* ordered Ge₀.₅Si₀.₅O₂ (space group C222₁, No. 20): r2SCAN me* 0.51 m0